Calculated properties

Task: estimate the RPBE//rev-vdW-DF2 result for bond cleavage in (CH<sub>3</sub>)<sub>3</sub>CNH<sub>2</sub>* to yield CH<sub>3</sub>C(CH<sub>2</sub>)(CH<sub>3</sub>)NH<sub>2</sub>* and H* on Ir(111) with an acetylacetonate adlayer of 3.1 ligands nm⁻² (1.61 nm² cell, acac: acetylacetonate) (remark: the layer has a lower arrangement that the search missed; the layer rearranges into a higher form than its reference, and a lower one may exist; the search may have missed a lower arrangement of the layer; the clean surface's cell may differ in width).
Answer: change in transition-state energy from the clean surface, with both energies relative to the gas 2.41 eV

Task: estimate the rev-vdW-DF2 result for the band of the rock of CH3 bonded to C (mixed with the rock of CH2 bonded to two C; twist of CH2 bonded to two C; one mode per cell) at the reacting site after the step Si-H* + Ru(EtCp)(dmpd) → Si-Ru(EtCp)* + Hdmpd (dmpd = 2,4-dimethylpentadienyl) on Si(100)-(2×1), with one H on each dimer atom (1.2 nm² cell) (remark: the product may have lower forms).
Answer: harmonic frequency 1057 1/cm

Q: What does rev-vdW-DF2 on r2SCAN+rVV10 geometries give for one Ar atom on free-standing graphene with a trivacancy (remark: r2SCAN+rVV10 missed its lab check on the few such cases measured)?
A: The adsorption energy at the physisorption minimum (negative for binding) is -0.100 eV.

Task: estimate the HSE06 ΔSCF on r2SCAN geometries result for Sn on In's site next to interstitial H in zinc-blende InP in F-43m (charge 0, atom: P with 1 H at 1.44 Å, 3 In at 2.55 Å and 1 Sn at 3.11 Å, 1.4 Å from the defect) (remark: such values missed their lab check, which had only other elements; one k-point can split like atoms by about 0.3 eV).
Answer: P 2p core-level shift relative to the perfect crystal 0.26 eV

Task: estimate the DFT-r2SCAN result for Au_Ti substitutional defect in amorphous Ti<sub>47</sub>N<sub>33</sub>O<sub>20</sub> (mean value over the sites sampled) (remark: not checked against measurements; a learned potential made the glass; some hops don't start from their lowest state; only 2 sites gave a value; sites were chosen for an easy hop of the host's atom).
Answer: hopping barrier to a neighbouring vacant Ti site 1.04 eV

Q: What does r2SCAN+rVV10 on rev-vdW-DF2 geometries give for an ordered monolayer of the alcohol C10H5F17O (R-OH → RO* + ½ H2, R = 1H,1H,2H,2H-perfluorodecyl) on clean Ni(111) (2.75 molecules per square nanometre, with 1 in the computational cell) (remark: this kind of calculation missed its lab check; such changes were mostly too negative)?
A: The ΔΦ is 0.11 eV.

Q: What does r2SCAN on HSE06 geometries give for the complex formed by Si substituting for In and Mg substituting for In (SiIn–MgIn) in bixbyite In<sub>2</sub>O<sub>3</sub> (charge +1, spin 1/2, on the In site with 6 O at a mean 2.18 Å and the In site with 6 O at a mean 2.19 Å, about C1 symmetry, nucleus: O with 1 Mg at 2.13 Å and 2 In at 2.13 to 2.24 Å, with the most spin) (remark: a lower, rearranged state exists)?
A: The ¹⁷O NQCC is -12.2 MHz and the net spin within the atom's Voronoi cell is 0.790 electrons.

Q: What does LC-ωPBE-D3(BJ)/SMD//B3LYP-D4 give for NH<sub>3</sub>-mediated aqueous Si–N bond hydrolysis in the Si(OSiH<sub>3</sub>)(NH<sub>2</sub>)<sub>2</sub>-NHSiH<sub>3</sub> cluster model of SiO_xN_y (with 3 extra explicit water molecules and 1 M etchant, via an associative route) (remark: this method missed its lab check; probably overstates the barrier, as another protonated group would leave first; ωB97M-V's Si-N barriers are far below those from measured etch rates)?
A: The activation free energy at 25 °C (largest rise from the reactants or any earlier minimum) is 49.6 kJ/mol and the log10 k (Eyring, per bond, k in s⁻¹, 25 °C, 1 M etchant) is 4.1.